Simulation summary

InCl2F [Immm, orthorhombic] by r2SCAN+rVV10 → magnetic moment per atom 0.00 μB per atom
Cs2Te2S [Cc] by r2SCAN+rVV10 → magnetic moment per atom 0.00 μB per atom
KHI2 [P21/m, monoclinic] by r2SCANh → magnetic moment per atom 0.00 μB per atom
Ge2S3 [P63/mmc, hexagonal] by vdW-DF-cx → magnetic moment per atom 0.00 μB per atom